First-principles data

Crystal & Space group & Method & Permittivity at 633 nm (ε1) & Permittivity at 633 nm (ε2) \\
\hline
monoclinic YRh$_3$P$_2$ & C2/m & r2SCAN & 5.7 & 24 \\